First-principles data

Q: What does r²SCAN + transition-state theory with a kT/h prefactor give for a •N≡Ga3 center near the SiO$_{2}$ interface with polar Al$_{0.25}$Ga$_{0.75}$N surfaces (0.9 Å into the Al0.25Ga0.75N from interface 2, the N face, (000-1), of Al0.25Ga0.75N against SiO2, total charge 0, reaction: N-H → bare N + H on a nearby anion) (remark: one path at one site in one model; not checked against measurements)?
A: The log10 k$_{f}$ (k$_{f}$ in s⁻¹, ZPE-corrected) at 125 °C is 0.5, the log10 k$_{f}$ (k$_{f}$ in s⁻¹, ZPE-corrected) at 400 °C is 5.8, the common logarithm of the zero-point-corrected back-reaction rate in s⁻¹ at 125 °C is 10.3 and the common logarithm of the zero-point-corrected back-reaction rate in s⁻¹ at 400 °C is 11.6.

Task: estimate the PBEsol on rescaled r²SCAN geometries result for Cl trapped at a vacancy of Zr in ZrB2 in P6/mmm (remark: not checked against measurements).
Answer: log10 of the vacancy-to-host-atom ratio at which half of the chlorine is trapped at 100 °C -103.8, log10 of the vacancy-to-host-atom ratio at which half of the chlorine is trapped at 400 °C -58.2 and log10 of the vacancy-to-host-atom ratio at which half of the chlorine is trapped at 800 °C -37.1

Task: estimate the rev-vdW-DF2 result for an ordered monolayer of the alkyne C6H10 (R-C≡CH → RCC* + ½ H2, R = butyl) on bare Ta(110) (4.35 molecules per nm², 1 per cell) (remark: this kind of calculation missed its lab check; such tilts were far too large).
Answer: θ$_{tilt}$ of the chains (vs surface normal) 43 degrees

Q: What does HSE06 on r²SCAN+rVV10 geometries give for ZrO$_{2}$ (orthorhombic, Pca21, polar) with 3.12% of the anions replaced by Se (zero stress, Zr$_{32}$O$_{62}$Se$_{2}$ supercell, homogeneous switching with the polar and spacer layers exchanging roles)?
A: The computed electronic band gap (at the transition state) is 3.15 eV.

Task: estimate the HSE06 ΔSCF result for an O atom (bonded to 3 Zn at 1.97 to 2.00 Å and 1 In at 2.27 Å; 4.6 Å from the defect's centre; 3.3 Å into the amorphous InGaZn4O7 from the interface) at an O vacancy with added N (charge +1; 0.2 Å into the amorphous HfO2 from the interface) in a stack of amorphous HfO2 on amorphous InGaZn4O7 (remark: atoms' shifts narrowly missed their lab check; one small model of the interface).
Answer: O 1s CLS vs. the same atom with the defect absent 0.10 eV

Task: estimate the one-shot HSE06 on r²SCAN+rVV10 orbitals and geometries result for a slab model of the tetragonal Hf$_{0.5}$Zr$_{0.5}$O$_{2}$ (112) surface (P42/nmc, free-standing, 7 cation layers) (indices based on a 3.6 × 3.6 × 5.2 Å unit cell, layered Hf/Zr ordering, bare surfaces) (remark: not checked against measurements; it may have no barrier to the lower form; only metastable).
Answer: surface energy γ (mean of both faces) 1.50 J m⁻²

Q: What does r²SCAN on r²SCAN+rVV10 geometries give for a C atom (in a molecule with no bond to the surface; bonded to 3 H and S) of intact adsorbed MeSO3H on α-cristobalite SiO$_{2}$(101) with OSiMe3 and OH coverages of 2.4 and 2.4 nm⁻² (coverage 0.61 × 10¹⁴ cm⁻²) (remark: one of several forms of this termination)?
A: The Bader effective charge of carbon in the ground state is -0.22 e, the Q$_{Bader}$ of C (final state, incl. core-hole charge) is -1.19 e and the change in adsorbate Bader electron population from the ground state to the core-hole state (overestimates electron transfer) is 0.08.

Task: estimate the LAK on r²SCAN geometries result for an O atom (bonded to 2 In and 2 Ga; 2.57 Å from the defect) at an O vacancy with one H 2.1 Å away (charge -1; as H on metal; the missing O was bonded to 2 Ga and 1 Zn; the metals nearest to the vacant site are Ga at 1.6 Å, Zn at 1.9 Å, Ga at 1.9 Å, Ga at 2.7 Å and Zn at 3.4 Å) in amorphous phase of In-Ga-Zn-O with 2:1:1 cation stoichiometry (remark: such values missed their lab check; a learned potential made the glass; it may ionize in a larger cell; metals trap two of the electrons, and in HSE06 such forms are almost never as stable as charge +1).
Answer: ¹⁷O QCC (C_Q) -2.20 MHz

Task: estimate the ωB97M-V/C-PCM//B3LYP-D4 result for the aqueous cleavage of the Si-O bond of Si(CH3)2-O in the ring Si(CH3)2O(SiH2O) (a cluster model of a low-k organosilicate) by water (associative reaction in pure water with 3 more waters included explicitly) (remark: this method missed its lab check; the change with temperature is unreliable).
Answer: common logarithm of the transition-state theory (TST) rate per bond per second in pure water at 80 °C 2.0 and common logarithm of the transition-state theory (TST) rate per bond per second in pure water at 160 °C 2.5

Q: What does DFT (r2SCAN) give for a Si-for-Pt substitution (Si$_\text{Pt}$) in PtAl$_{2}$ in Fm$\bar{3}$m, cubic?
A: The partial charge on silicon from Bader analysis is -3.01 e, the local magnetic moment on Si is 0 μ_B, the defect relaxation volume is 0.4 Å3 and the nearest Si–Al separation is 2.60 angstrom.

Q: What does optB86b-vdW on r²SCAN geometries give for Bi in solid solution in ZrSi$_{2}$ in Cmcm, orthorhombic (rich limits from the elemental reference phases or the onset of spontaneous vacancy formation, neglecting secondary compound phases) (remark: the same calculation in r2SCAN missed its lab check)?
A: The equilibrium activation energy Q for diffusion via Si vacancies in the Zr-rich limit, measured from its lowest-energy site is 0.54 eV and the Q (V_Si mechanism, equilibrium, Si-rich, from the most stable site) is 1.54 eV.

Q: What does DFT (r2SCAN) give for an Al-for-C substitution (Al$_\text{C}$) in 4H-SiC in P6$_{3}$mc, hexagonal (4H, h-site C, charge +4, 1 unpaired electron, Al relaxed away from the site, interstitial-plus-vacancy-like) (remark: rough, as its electronic state depends on the k-points)?
A: The Al off-centering distance d$_{off}$ is 1.57 angstrom.

Q: What does PBE0-D3(BJ)/SMD//B3LYP-D4 with no outer waters give for the displacement of 2 H$_{2}$O from [Pd(C$_{2}$H$_{7}$NO)(H$_{2}$O)$_{2}$]²⁺(aq) by C$_{2}$H$_{7}$NO(aq) to form [Pd(C$_{2}$H$_{7}$NO)$_{2}$]²⁺(aq) (ligand, in any protonation state: ethanolamine) (remark: the same calculation in ωB97M-V/SMD missed its lab check; the method's mean absolute error on like measurements is 10.0 log units)?
A: The log K for binding at 25 °C is 15.8.

Q: What does r²SCAN+rVV10 give for tetragonal (P42/nmc) HfO2 with La on 3.12% of the cation sites, Y on 3.12% of the cation sites and compensating vacancies on 1.56% of the O sites (stress-free, one quasi-random Hf30LaYO63 cell) (remark: the tetragonal cell is distorted, and is tetragonal only on average)?
A: The La effective coordination number is 7.9, the average bond length of La is 2.483 angstrom, the Hf effective coordination number is 6.6, the average bond length of Hf is 2.132 angstrom, the Y effective coordination number is 7.9 and the average bond length of Y is 2.314 angstrom.

Q: What does ωB97M-V//r²SCAN+rVV10 give for the ligand transfer F* + NbCl5 → Cl* + NbFCl4, which hands Cl to a top Li atom (originally bonded to 5 F) on LiF(100) surface (cell area 1.18 nm²) (remark: r2SCAN+rVV10 missed its lab check on barriers; a higher saddle may lie on the way; a lower path may exist)?
A: The forward activation barrier starting from the adsorbed reactant is 0.79 eV, the E$_{TS}$ relative to the separated reactants is -0.47 eV, the E$_{TS}$ − E$_{products}$(ads) is 0.59 eV and the largest cumulative energy rise from any state to a later one on the reaction and desorption pathway is 1.23 eV.

Task: estimate the DFT (r2SCAN) result for a Re atom occupying a Sn lattice site in rutile tin dioxide (N↑ − N↓ equivalent to 2 μB at q = +1 and 3 μB at q = 0) (remark: one charge would lose its carrier to a band; such values missed their lab check).
Answer: emission bandwidth at 0 K for hole capture by a center of charge 0 0.52 eV

Q: What does RPBE give for a dangling bond on an O atom bonded to three Hf, near the interface between amorphous HfO$_{2}$ and 1L MoS$_{2}$ (1.4 Å into the amorphous HfO2 from interface 2, total charge 0, reaction: O-H + H′2 → O-H′ + HH′) (remark: one path at one site in one model; not checked against measurements)?
A: The E$_{FS}$ − E$_{IS}$ is 0.00 eV.

Task: estimate the r²SCAN+rVV10 result for a 3-atom Sn cluster on Mo(110), with half a layer of O in threefold hollows (2×1) (lowest heaped or upright form).
Answer: shortest Sn-Sn distance in the cluster 2.80 angstrom, shortest distance to a surface Mo atom 2.76 angstrom, net Bader charge of the cluster 0.29 e, total Hirshfeld spin moment of the cluster 0.0 μ_B and adhesion energy relative to the free cluster frozen in its supported geometry (positive = bound) 4.22 eV

Task: estimate the harmonic transition-state theory on RPBE//rev-vdW-DF2 result for the reaction AlH(iPr-amd)* → AlH* + iPr-amd* on Al/Cu-terminated θ-CuAl2(101) (iPr-amd: N,N'-diisopropylacetamidinate).
Answer: log10(k$_{1}$/s⁻¹), forward step, T = 200 °C -3.9, log10(k$_{1}$/s⁻¹), forward step, T = 300 °C -1.2, log10(k$_{1}$/s⁻¹), forward step, T = 400 °C 0.7 and log10 of the backward rate constant in site⁻¹ s⁻¹ at 300 °C and unit coverages 6.9

Task: estimate the r²SCAN+rVV10 result for the band of the Hf-O stretch of O bonded to Hf and Mo (mixed with the Hf-O stretch of OH bonded to three Hf; the lower in wavenumber of 2 such; one mode per cell) at the reacting site after the step O-H* + O-MoO2Cl* → (O)2MoO2* + HCl (earlier: MoO2Cl2 binds at O-H and loses Cl as HCl) on hydroxylated m-HfO$_{2}$($\bar{1}$11) (2.3 terminal OH and 2.3 μ-OH per nm²) (simulation cell of 1.3 nm²) (remark: other bonds also changed, which the equation doesn't show; the product may have lower forms; less sure, as it couples to atoms that were held).
Answer: contrib. of named motion to band 50 %

Q: What does HSE06 on r²SCAN geometries give for an In atom (bonded to 4 O; to 6 O without the defect; 3.55 Å from the defect) at an O vacancy (charge +2; the missing O was bonded to 1 In and 2 Ga; nearest metals Ga at 1.9 Å, Ga at 2.1 Å, In at 2.1 Å, In at 3.3 Å and Ga at 3.5 Å) in amorphous phase of In-Ga-Zn-O with 3:2:1 cation stoichiometry (remark: such values missed their lab check, which had only other elements; a learned potential made the glass; includes a lasting rearrangement of the glass; the sign means little, as η is near 1)?
A: The quadrupole coupling constant C_Q of ¹¹⁵In is -369 MHz.

Q: What does DD-RSH-CAM give for a Gd-for-Ga substitution (Gd$_\text{Ga}$) in ordered Ga$_{0.125}$Al$_{0.875}$N in Cm, monoclinic (ordered alloy)?
A: The max. stable charge state q is 1 e and the lowest stable charge state is 0.00 e.

Task: estimate the ωB97M-V//ωB97X-D3(BJ) result for gaseous CoCp(C2Me2)⁺ (quartet, cation of: (2-butyne)(cyclopentadienyl)cobalt) (remark: the doublet is spin-contaminated, so the true gap may differ much).
Answer: change in electronic energy from quartet to doublet 0.43 eV

Task: estimate the LAK on r²SCAN geometries result for an O atom (bonded to 2 Ga and 1 Zn; 2.85 Å from the defect) at an O vacancy holding one H (charge -1; as H on metal; the missing O was bonded to 1 In and 2 Ga; nearest metals In at 1.7 Å, Ga at 1.9 Å, Ga at 1.9 Å, Ga at 3.2 Å and Ga at 3.6 Å) in amorphous In-Ga-Zn oxide (In:Ga:Zn = 1:4:1) (remark: such values missed their lab check; a learned potential made the glass; metals trap two of the electrons, and in HSE06 such forms are almost never as stable as charge +1; the sign means little, as η is near 1).
Answer: ¹⁷O QCC (C_Q) 4.61 MHz

Q: What does r²SCAN+rVV10 give for a shorted capacitor of wurtzite ZnO (0001) between N-ended VN(111) electrodes (8 cation planes thick, rock-salt VN strained to fit the film, abrupt single-domain model) (remark: not checked against measurements)?
A: The second in-plane principal strain ε$_{2}$ of the electrode lattice-matched to the film (tension positive) is -3.5 % and the maximum principal strain of the electrode matched to the film (tensile positive) is -3.5 %.

Q: What does r²SCAN+rVV10 give for the reaction Si-C + HCl → Si-Cl + H-C of one molecule with one Si-C bond in H-free a-SiO_xC_y with 9 at.% C (cell composition Si$_{42}$C$_{10}$O$_{64}$) (one representative site: d(Si–C) = 1.89 Å, attacked Si neighbors 2 O + 2 C, leaving C neighbors 4 Si, ∠Si–C–Si = 84°, 103°, 112° from this bond) (remark: the glass is a bond-switching model; other bonds change too; rough, as the saddle's unstable mode wasn't resolved)?
A: The transition-state ΔZPE with respect to the free molecule and the bare glass is 0.06 eV.

Q: What does DD-r²SCAN give for the vacancy–Ga complex (V$_\text{O}$–Ga$_\text{Al}$) in α-Al$_{2}$O$_{3}$ in R$\bar{3}$c, rhombohedral (spin state with total moment 1 μB for defect charge -1 and 0 μB for defect charge -2)?
A: The ΔQ (-1/-2) is 3.54 amu^½ Å and the peak atomic displacement for the -1/-2 charge-state pair is 0.37 angstrom.

Task: estimate the DFT (r2SCAN) result for O-vacancy defect near the interface of an amorphous Al$_{2}$O$_{3}$ film on amorphous InGa$_{3}$Zn$_{2}$O$_{8}$ (depth in a-Al$_{2}$O$_{3}$ = 0.7 Å, relative to interface 1) (remark: one site in one model; one charge is only metastable; a lower state of another sort isn't counted; a lower structure may be missing; the same calculation in HSE06 missed its lab check).
Answer: thermodynamic transition level ε(+2/+1) relative to the valence band maximum of amorphous InGa$_{3}$Zn$_{2}$O$_{8}$ 3.64 eV and thermodynamic transition level ε(+2/0) relative to the valence band maximum of amorphous InGa$_{3}$Zn$_{2}$O$_{8}$ 3.09 eV

Q: What does ωB97M-V/C-PCM//B3LYP-D4 give for wet-etch hydrolysis of the Si-O bond of Si(CH$_{2}$OH)(OH)$_{2}$-OSiH$_{3}$ by water with H$_{3}$PO$_{4}$ as helper (cluster stand-in for a low-k film or silane monolayer) (with 3 extra explicit water molecules and 1 M etchant, via an associative route other than the lowest route identified) (remark: this method missed its lab check; a structure keeps a stray imaginary mode)?
A: The overall free-energy barrier ΔG‡ (25 °C, largest climb from the reactants or any earlier minimum) is 80.3 kJ/mol.

Task: estimate the r²SCAN+rVV10//rev-vdW-DF2 result for the reaction H2O* → OH* + H* on Ir(211) precovered with 1.8 CH2CHCH2 per nm² (1.09 nm² cell) (remark: not checked against measurements).
Answer: reaction energy with each species adsorbed separately -0.80 eV

Q: What does DFT (r2SCAN) give for the Si–Mn complex (Si$_\text{Ga}$–Mn$_\text{Ga}$) in alpha-GaN (charge +1, Cs symmetry, local vibrational mode: the 4th highest of 8, mainly a stretch of N-Si) (remark: may lie within the host's longitudinal optical band)?
A: The fraction of the mode's kinetic energy on one N atom 1.79 Å from the defect Si atom is 0.58, the fractional contribution of the defect's silicon atom to the kinetic energy of the mode is 0.14, the KE(N)/KE(mode) for N at 1.78 Å from defect Si (higher ratio of 2 such atoms) is 0.05 and the kinetic energy distribution (KED) fraction for the more weakly contributing of 2 N atoms located 1.78 Å from the defect Si is 0.05.

Task: estimate the ωB97X-D3(BJ) (ωB97X-V for some structures) result for the gas-phase ligand exchange RuOF4 + Al(C2H5)3 → RuO(C2H5)F3 + Al(C2H5)2F.
Answer: S(TS) − S(separated reactants) at 298 K and 1 bar on the singlet spin surface -186.5 J/(mol K) and ZPE contribution to ΔH‡ relative to the separated reactants on the singlet surface 2.1 kJ/mol